{"formula": "C2 Hf1 Sb2 Sc3", "sg": "#156", "case": "(11-20)-oriented surface, 6.7 Å thin film", "xc": "r²SCAN", "ionization energy [eV]": 3.6}
{"formula": "Hg1 Mg1 S2", "case": "(010) surface slab, ~9 Å thick, indexed on the ordered crystal's axes, outermost Hg replaced by Cd", "xc": "HISS+SOC", "ionization energy [eV]": 6.9}
{"formula": "SrPtPoO6", "sg": "P312", "case": "(11-20) surface, 10.8 Å film", "xc": "r²SCAN", "remark": "doubtful: the cell isn't fully relaxed", "ionization energy [eV]": 6.0}
{"formula": "B1 Li1 Mg1 N2", "sg": "#119", "case": "(100)-oriented surface, 15.1 Å thin film", "xc": "LDA", "ionization energy [eV]": 5.1}
{"formula": "ZrTiO4", "sg": "P-421m", "case": "(100) surface, 9.4 Å film", "xc": "HSE12", "ionization energy [eV]": 8.9}
{"formula": "Cd1 Hg2 Se5 Zn2", "sg": "#44", "case": "(100)-oriented surface, 4.2 Å thin film", "xc": "SG4", "ionization energy [eV]": 5.2}
{"formula": "Ba1 O3 Sn2", "sg": "#74", "case": "(001)-oriented surface, 10.3 Å thin film", "xc": "r²SCAN", "ionization energy [eV]": 4.5}
{"formula": "AgInP2Se6", "sg": "P-31c", "case": "sheet, 1 layer", "xc": "LDA", "ionization energy [eV]": 5.5}
{"formula": "Ag1 P1 S4 Zn1", "sg": "#82", "case": "(100)-oriented surface, 11.3 Å thin film", "xc": "HSE06", "ionization energy [eV]": 6.8}
{"formula": "Cd1 Se2 Te2 Zn3", "sg": "#8", "case": "(010)-oriented surface, 8.4 Å thin film", "xc": "HISS", "ionization energy [eV]": 6.4}
{"formula": "Hf2 S1 Se3", "case": "2D sheet", "xc": "GGA-PBEsol", "ionization energy [eV]": 5.6}
{"formula": "Ge1 O6 Sr1 Te1", "sg": "#149", "case": "(11-20)-oriented surface, 10.2 Å thin film", "xc": "GGA-PBEsol", "ionization energy [eV]": 6.9}
{"formula": "As1 Cd1 Ge1 P1", "sg": "#9", "case": "(010)-oriented surface, 8.2 Å thin film", "xc": "r²SCAN", "ionization energy [eV]": 5.4}
{"formula": "MgVI4", "sg": "P2/m", "case": "sheet, 1 layer", "xc": "r²SCAN+D3(BJ)", "ionization energy [eV]": 5.3}
{"formula": "Cd2 O1 S1", "sg": "#8", "case": "(010)-oriented surface, 9.7 Å thin film", "xc": "r²SCAN+D3(BJ)", "ionization energy [eV]": 5.9}
{"formula": "Ba2 Pd1 Se1", "sg": "#166", "case": "(11-20)-oriented surface, 4.6 Å thin film", "xc": "r²SCAN", "ionization energy [eV]": 3.4}
{"formula": "tellurium trioxide", "sg": "#12", "case": "2D sheet, 2L", "xc": "r²SCAN+rVV10", "ionization energy [eV]": 9.6}
{"formula": "InCrO3", "sg": "Pnma", "case": "(100) surface, 10.7 Å film", "xc": "optB88-vdW", "remark": "not the ground state", "ionization energy [eV]": 4.9}
{"formula": "Hg2Zn3S5", "sg": "Imm2", "case": "(100) surface, 5.9 Å film", "xc": "HISS+SOC", "ionization energy [eV]": 6.8}
{"formula": "Be2SeTe", "sg": "I-42d", "case": "(110) surface, 5.7 Å film", "xc": "PBEsol+D3", "ionization energy [eV]": 5.7}
{"formula": "Bi2 Cs1 F7", "sg": "#65", "case": "(100)-oriented surface, 10.9 Å thin film", "xc": "GGA-PBEsol", "ionization energy [eV]": 6.6}
{"formula": "CsLuTe2", "sg": "P63/mmc", "case": "(11-20) surface, 8.8 Å film", "xc": "HSE06", "ionization energy [eV]": 4.6}
{"formula": "ThTlTe2Br", "sg": "P21/m", "case": "(110) surface, 8.0 Å film", "xc": "r²SCAN+SOC", "ionization energy [eV]": 5.8}
{"formula": "Ge6SiC", "sg": "Cm", "case": "(010) surface, 3.8 Å film", "xc": "HISS", "ionization energy [eV]": 5.4}
{"formula": "Ga5 P4 Sb1", "sg": "#8", "case": "(010)-oriented surface, 3.9 Å thin film", "xc": "r²SCAN", "ionization energy [eV]": 5.6}
{"formula": "Bi1 Sb3 Se4 Te2", "sg": "#8", "case": "2D sheet, 2L", "xc": "r²SCAN+D3(BJ)-ATM", "remark": "doubtful", "ionization energy [eV]": 5.5}
{"formula": "Hg1 Se2 Te1", "sg": "#12", "case": "2D sheet, 3L", "xc": "TPSS", "ionization energy [eV]": 4.9}
{"formula": "Cu1 La1 S2", "sg": "#156", "case": "(11-20)-oriented surface, 12.1 Å thin film", "xc": "PBEsol+D3(BJ)", "ionization energy [eV]": 4.1}
{"formula": "Cd3 S1 Se2", "sg": "#9", "case": "(010)-oriented surface, 19.1 Å thin film", "xc": "r²SCAN", "ionization energy [eV]": 6.0}
{"formula": "CdI2-type cobalt(II) bromide", "case": "2D sheet, 2L", "xc": "r²SCAN", "ionization energy [eV]": 6.6}
{"formula": "Pt2 S1 Te3", "sg": "#12", "case": "2D sheet, 1-layer slab", "xc": "rVV10", "ionization energy [eV]": 4.8}
{"formula": "Sn4PtS3Se7", "sg": "Cm", "case": "sheet, 2 layers", "xc": "rVV10", "remark": "doubtful", "ionization energy [eV]": 6.1}